Computed values

AgPdAl₂ (space group Fm3̄m)
functional: PET-OMat-S (machine-learned potential)
formation energy from the elements: -0.44 eV/atom

antimony(III) telluride (Sb₂Te₃) (space group R3̄m), freestanding sheet, 1L nanosheet
functional: PBEsol+D3(BJ)
remark: doubtful: it includes the strain energy of another functional's geometry
formation energy from the elements: 0.05 eV/atom